DFT results

We ran r2SCAN on Ru₂Ca₂As₂N (C2/m, No. 12) and found that its Re(ε) at 633 nm is -0.46 and its imaginary part of the dielectric constant at a wavelength of 633 nm is 14.

When Sn₄Zr₂HfSb₂ (C2, No. 5) is calculated with r2SCAN, the Re(ε) at 633 nm is 2.9 and the imaginary part of the dielectric constant at a wavelength of 633 nm is 31.

When CuRuHfSc (P4mm, No. 99) is calculated with r2SCAN, the Re(ε) at 633 nm is 1.6 and the imaginary part of the dielectric constant at a wavelength of 633 nm is 17.

We ran r2SCAN on AlZrSc (I4mm, No. 107) and found that its Re(ε) at 633 nm is -1.7 and its imaginary part of the dielectric constant at a wavelength of 633 nm is 19.